Compound; Space group; Functional; Largest atomic moment [μB]; Magnetisation [T]; Lead of parallel spins over the best other order [meV per magnetic atom]
FeNa₄O₃; Cc, monoclinic; DFT-r2SCAN; 3.16; 0.00; -19
NiLiO₂; C2/m, monoclinic; r2SCAN+U; 0.97; 0.00; -6.4
K2MgNiF6; P4/mmm; r2SCAN+U; 1.74; 0.00; -50
Ti₂Fe₂Sr₄O₁₁; Cmmm, orthorhombic; r2SCAN+U; 3.76; 0.00; -125